DFT results

cubic ordered Hf0.5Zr0.5Cr2 (F-43m, No. 216) by DFT-PBEsol => E_f -0.07 eV atom⁻¹